Q: What does PET-OMAD-S (machine-learned potential) give for PtPdZr10 [C2/m]?
A: The cell volume per atom is 20.6 A^3/atom.